In3GaAl2N6 in P3m1 was studied in r2SCAN+D3(BJ)-ATM, where its effective mass of electrons equals 0.14 mₑ. In<sub>3</sub>CuP<sub>2</sub>Se<sub>2</sub> in P-4m2 was studied in PET-OMAD-S (machine-learned potential) (remark: without LO-TO splitting), where its highest-frequency Γ mode without LO–TO splitting equals 325 cm^-1. Within HSEsol+SOC, Ga<sub>2</sub>NSb in Pmc2<sub>1</sub> is found to have a V/N of 18.2 Å^3/atom. Within DFT-PBEsol, intermetallic AgAu<sub>5</sub>In<sub>2</sub> in I4/mmm is found to have an enthalpy of formation of -0.12 eV per atom. AlZnMgCuS<sub>4</sub> in I-4 was studied in LDA (VWN), where its calculated bandgap energy equals 1.83 eV. intermetallic Ag<sub>2</sub>CuIn in I4/mmm was studied in PET-OMat-S (machine-learned potential), where its elastic tensor component C<sub>11</sub> equals 94.18 GPa, its elastic tensor component C<sub>12</sub> equals 103.0 GPa, its elastic tensor component C<sub>13</sub> equals 73.50 GPa, its elastic tensor component C<sub>33</sub> equals 115.9 GPa and its elastic tensor component C<sub>44</sub> equals 30.24 GPa. Within PET-OMat-S (machine-learned potential), intermetallic MgTaPt<sub>2</sub> in P4/mmm is found to have a V/N of 16.2 Å^3/atom. Within MS-B86bl, HfTaNbC3 in P-3m1 is found to have a density of states N(E) averaged over approximately E<sub>F</sub> ± 0.4 eV of 0.295 states/eV per atom.